Formula & Symmetry & Method & Result \\
\hline
Y2SnTe & R-3m & HSE06 & calculated band gap 0.00 eV \\
KHg2AlSe4 & I222 & r2SCAN+rVV10 & distance to the next valence band 0.23 eV \\
Hf3Pd2N & Cmmm & r2SCAN & reflectance (450 nm) 49 %; reflectance (550 nm) 52 %; reflectance (633 nm) 55 %; reflectance (650 nm) 54 % \\
CaZnF4 & Cmc21 & r2SCAN & shear modulus 24.3 GPa; Young's modulus 65.9 GPa; Poisson ratio 0.35; density 3.93 g/cm³; hydrostatic bulk modulus 72.4 GPa; universal anisotropy index 1.6 \\
Rh3SeI7 & P3m1 & r2SCAN+rVV10 & volume 29.6 Å³/atom \\
Cs2FeF5 & P4/mmm & r2SCAN+U & formation energy -2.91 eV/atom \\
PbRhPuO6 & P-31c & r2SCAN+U & magnetic moment 0.00 μB/atom \\
Hf2Co4Ga3 & C2/m & r2SCAN & states at Fermi level with spin-orbit coupling 0.32 per eV per atom \\
Cs2CdP2O7 & Pnma & r2SCAN & electron effective mass 0.54 m_e \\
ZrVCu & Amm2 & r2SCAN & magnetic moment 0.11 μB/atom \\
CsK2PuF6 & R3 & r2SCAN+U & electrons per atom (filled shells, Cs 5p) 5.9; band centre from the valence band top (filled shells, Cs 5p) -8.68 eV; electrons per atom (filled shells, K 3p) 6.0; band centre from the valence band top (filled shells, K 3p) -13.62 eV; electrons per atom (filled shells, Pu 6d) 0.9; band centre from the valence band top (filled shells, Pu 6d) -5.38 eV \\
Cs3Ag(PO4)2 & C2/m & r2SCAN & magnetic moment 0.00 μB/atom \\
Pt2NiGe & I4/mcm & r2SCAN & field gradient Vzz (Ni) -3.08 ×10²¹ V/m²; field gradient's asymmetry (Ni) 0.00; quadrupole coupling size (Ni) 12.0 MHz; highest NQR line (Ni) 6.02 MHz; field gradient Vzz (Ge) -3.10 ×10²¹ V/m²; field gradient's asymmetry (Ge) 0.00 \\
C2HO2Br3 & C2/c & r2SCAN + spin-orbit coupling & r2SCAN gap with the coupling 3.70 eV \\
NaFeAlH6 & P312 & r2SCAN & distance to the next valence band 0.14 eV \\
D023 titanium trialuminide & - & r2SCAN & states at the Fermi level per eV per atom of its element (Ti 3d) 0.86; states at the Fermi level per eV per atom of its element (Al 3p) 0.098 \\